We ran PBEsol on MgZn$_5$S$_6$ (R3) and found that its conduction-band effective mass is 0.18 mₑ.
We ran PBE on ScLuTa$_2$O$_8$ (P2) (remark: doubtful) and found that its hole conductivity effective mass (directional harmonic mean) is 2.232 mₑ.
When Mg$_2$SnS$_4$ (Pnma) (+1.2% uniaxial strain along [010]) is calculated with HSE06@PBE, the calculated smallest direct gap is 3.078 eV. When unstrained Mg2SnS4 (orthorhombic, Pnma) is measured, the band gap is 2.05 eV (approximate).
When 2H-SiC (P63mc) (-1.2% uniaxial strain along [1-100]) is calculated with PBEsol+D3, the calculated band gap E$_g$ is 2.0 eV. When unstrained SiC (2H, P63mc) is measured, the band gap is 3.3 eV (indirect).
When ordered Ge$_{0.125}$Si$_{0.875}$ (Amm2) (at 6 GPa) is calculated with GFN1-xTB (tight binding) (remark: without LO-TO splitting), the top zone-centre optical mode is 492 cm⁻¹.
We ran PBEsol on Al$_3$P$_3$As$_8$ (P$\bar{6}$) and found that its formation energy per atom is 0.1 eV/atom.
We ran PBE on SnGeO2 (R-3m) and found that its formation energy per atom is -0.7 eV/atom.
When Mn2ZnCuIn8 (P422) is calculated with PBEsol, the net magnetization is 0.0 μ_B/atom.